Calculated properties

IrAl [Pm3̄m], Au_Al by RPBE on r2SCAN geometries (remark: not checked against measurements; may not be converged with the cell's size) → defect formation energy of dissolved Au, chemical potentials fixed by bulk Au and bulk Al 2.73 eV
an extra Sb atom in amorphous Ta50Si20N30, relaxed from the largest voids, mean over sites by r2SCAN (remark: not checked against measurements; a learned potential made the glass; an estimate, as the glass settled further at some sites) → insertion energy relative to bulk Sb 1.82 eV
TaN [P-6m2], Os on Ta's site, rich limits set by the pure elements or spontaneous vacancies, ignoring other compounds by RPBE on r2SCAN geometries (remark: not checked against measurements) → solution energy of Os under Ta-rich conditions, relative to bulk Os 4.55 eV, solution energy of Os under N-rich conditions, relative to bulk Os 2.66 eV
NbAl3 [I4/mmm], Y on Al's site, the lowest of the inequivalent sites by PBEsol on r2SCAN geometries (remark: not checked against measurements) → defect formation energy of dissolved Y, chemical potentials fixed by bulk Y and bulk Al 1.66 eV